Calculated properties

Q: What does PBEsol give for CoB (Cmcm)?
A: The lowest ω_opt(Γ) (< 0 if imaginary) is 202.8 cm-1.

Task: estimate the r2SCAN result for MgO4Sc2 (R3m, no. 160).
Answer: lowest ω_opt(Γ) (< 0 if imaginary) 114.8 cm-1, mean high-frequency relative permittivity 3.804, mean long-wavelength refractive index 1.950 and double refraction (ne − no) -0.062